Computed values

With PBEsol, we obtain for the (110) surface of Li2PtSb in F-43m (13.5 Å film) a work function of 4.08 eV.
Calculations on the (110) facet of cubic HfSiO₄ in #216 (slab thickness = 5.8 Å) with PBE yield an E_vac − E_CBM of 3.12 eV.
Calculations on monoclinic AlGa₃In₃BN₈ in #8 with LDA (remark: doubtful: it includes the strain energy of another functional's geometry) yield a heat of formation of -0.53 eV per atom.
Calculations on GeCr2SiTe6 in R3 with r2SCAN+rVV10 yield a net magnetization of 0.60 μB/atom.
With r2SCAN, we obtain for Si3C in Imm2 a cell parameter a of 3.397 Å, a b of 11.55 Å and a unit-cell parameter c of 6.060 Å.
Calculations on the (100) surface of AlB2N2P in Imm2 (4.0 Å film) with r2SCAN yield a D(E) averaged from about 0.2 eV below to about 0.2 eV above E_F of 0.214 states/eV per atom.
Calculations on a two-dimensional crystal of monoclinic Nb₂SeS₃Br₄ in #8 (3L) with r2SCAN+D3(BJ) yield an ionization potential (IP) of 5.74 eV.
Calculations on a two-dimensional crystal of monoclinic ReMoNbS₆ in #8 (2L) with r2SCAN+D3(BJ) (remark: doubtful) yield an E_vac − E_CBM of 4.65 eV.